| Crystal | Theory | Remark | Rate per path of descending the step by exchange (25 °C) [s⁻¹] | Rate per path of descending the step by exchange (100 °C) [s⁻¹] | Rate per path of descending the step by exchange (250 °C) [s⁻¹] | Rate per path of descending the step by exchange (400 °C) [s⁻¹] |
|---|---|---|---|---|---|---|
| a single Cu adatom at a close-packed step, with Si in every second site of its edge, of Cu(100) | transition-state theory on PBEsol with r²SCAN+rVV10's prefactor | the same calculation in r2SCAN+rVV10 missed its lab check on barriers; the added element's arrangement is assumed; the prefactor is assumed, and may be tenfold off | 1800 | 130000 | 1.8e+07 | 2.8e+08 |